Computed values

Q: What does PBEsol + non-self-consistent spin-orbit coupling on rescaled r²SCAN geometries give for a free-standing 1.3 nm thick (0001) film of TaN (P-6m2) (9 atomic layers, both faces Ta-terminated, with 6.7 N atoms/nm² adsorbed in an ordered layer on the top face, 300 K, current along [1-100]) (remark: not checked against measurements; a slightly lower magnetic state may exist)?
A: The width-normalised Sharvin conductance G_Sh/W is 6.95 G₀/nm, the specific ballistic conductance G_b/A is 0.417 ×10¹⁵ S/m², the Sharvin conductance per unit area relative to the bulk value is 22.0 and the fraction of bulk conductivity at the same constant scattering time is 20.0.

Task: estimate the HSE06 ΔSCF on r²SCAN geometries result for a vacancy on the O sublattice paired with a Ga-on-Ti substitution in rutile TiO2 (#136) (charge +1, atom: O with 1 Ga at 1.89 Å and 2 Ti at 1.90 to 2.05 Å, 1.9 Å from the defect) (remark: such values missed their lab check).
Answer: binding-energy shift of the O 1s photoemission peak from its position in the defect-free material 0.28 eV

Task: estimate the LAK on r²SCAN geometries result for an O atom (bonded to 2 Ga at 1.77 to 1.78 Å) in amorphous In-Ga oxide (In:Ga = 1:2) (defect-free, quenched sample 8) (remark: such values missed their lab check; a learned potential made the glass; the sign means little, as η is near 1).
Answer: NQCC C_Q for ¹⁷O -4.75 MHz

Task: estimate the PBEsol on HSE06 geometries result for an Al-on-Hf substitution paired with an Al-on-Hf substitution in ZrHfO4 (#7) (polar orthorhombic phase, Hf and Zr in alternate (001) planes, charge -1, spin 1/2, about C1 symmetry, nucleus: Hf with 7 O at 2.05 to 2.31 Å, 3.61 Å from the atom with the most spin) (remark: this charge is never the stable one).
Answer: integrated spin magnetization in the atom's Voronoi volume 0.002 electrons

Q: What does optB86b-vdW on r²SCAN geometries give for a Ti-on-Al substitution in trigonal Al3Ni2 (#164) (the lowest of the inequivalent sites, rich limits set by the pure elements or spontaneous vacancies, ignoring other compounds) (remark: not checked against measurements)?
A: The heat of solution of bulk titanium at the Ni-rich limit is -0.34 eV and the heat of solution of bulk titanium at the Al-rich limit is 0.69 eV.

Q: What does DD-r²SCAN give for interstitial O paired with a W-on-In substitution in monoclinic ZnGaInO4 (#10) (with its cations ordered, on the In site with 6 O neighbours at a mean 2.19 Å, net spin 0 μB at charge +3 and 1 μB at charge +2, in a metastable form at charge +3) (remark: a lower electronic state was found; one charge is never the lowest (negative U); such values missed their lab check)?
A: The Franck–Condon relaxation energy in charge state +3 after a vertical transition from charge state +2 is 3.33 eV, the Huang–Rhys factor for lattice relaxation after the charge-state change +2 → +3, evaluated in charge state +3 is 81, the energy of the effective phonon mode at charge +3, 1D configuration coordinate for the +3/+2 transition is 40 meV, the Franck–Condon relaxation energy in charge state +2 after a vertical transition from charge state +3 is 1.41 eV, the Huang–Rhys factor for lattice relaxation after the charge-state change +3 → +2, evaluated in charge state +2 is 40 and the energy of the effective phonon mode at charge +2, 1D configuration coordinate for the +3/+2 transition is 32 meV.

Q: What does r²SCAN+rVV10//rev-vdW-DF2 give for N–O bond scission of NO* to N* + O* over the Al termination of NiAl(100) (remark: the same calculation in rev-vdW-DF2 missed its lab check)?
A: The intrinsic activation energy of the surface step, from the adsorbed reactant is 0.05 eV.

Task: estimate the PW6B95-D3(BJ)//ωB97X-D3(BJ) result for the product complex of the gas-phase abstraction Ti(N(CH3)2)2Cl2 + SiH3 → Ti(N(CH3)2)2Cl + SiH3Cl (doublet) (remark: not checked against measurements).
Answer: enthalpy minus the summed enthalpies of the isolated reactants, all at 298 K -59.6 kJ/mol

Task: estimate the r²SCAN+rVV10 result for the reaction N-SiH2(NH2)* + NH3 → N-SiH(NH2)2* + H2 (co-reactant's ligand exchange; following N-H* + SiH2(NEt2)2 → N-SiH2(NEt2)* + HNEt2 and then N-SiH2(NEt2)* + NH3 → N-SiH2(NH2)* + HNEt2; the grafted Si is bonded to one NH of the surface) on β-Si3N4(0001) with 6.0 NH2 and 6.0 NH per nm² (1.50 nm² cell) (remark: not checked against measurements).
Answer: adsorption energy E_ads of the reactant (negative = exothermic) -0.43 eV, ΔE_rxn (separated reactants → separated products) -0.53 eV, final-state energy with the by-product desorbed, referenced to the isolated reactants (best site found) -0.61 eV, ΔE_rxn from separated reactants to products still adsorbed on the surface -0.59 eV and volatile by-product desorption energy 0.06 eV

Q: What does r2SCAN give for vacancy-mediated Ge diffusion in cubic ZrC (#225) (on C's site, paired with a vacancy of C) (remark: not checked against measurements; activation energies built on it missed their lab check)?
A: The migration energy for three-dimensional diffusion is 3.05 eV and the highest saddle-point energy for solute jumps, relative to the most stable solute–vacancy pair is 2.98 eV.

Q: What does r2SCAN give for B on Ga's site next to interstitial Ga in wurtzite GaN (P63mc) (in its lowest form at each charge) (remark: not checked against measurements)?
A: The min eig(P_ij), elastic dipole tensor, q = +1, E_F − E_VBM = 0 (positive for expansion) is 11.4 eV, the middle eigenvalue of the elastic dipole tensor, charge state +1, E_F at the valence band maximum (positive for lattice expansion) is 15.7 eV and the maximum eigenvalue of the elastic dipole tensor P_ij for q = +1 and E_F = E_VBM (positive = expansive) is 25.6 eV.

Q: What does HSE06 give for a F-on-O substitution paired with a Cl-on-O substitution in alpha-Al2O3 (charge -1, spin 1/2, about C1 symmetry, nucleus: Al with 5 O at 1.83 to 2.23 Å, 2.44 Å from the atom with the most spin) (remark: this charge is never the stable one; the isotropic part lacks core polarization)?
A: The isotropic hyperfine parameter a for ²⁷Al is 798 MHz and the ²⁷Al anisotropic hyperfine constant b (A∥ = a + 2b) is 27.7 MHz.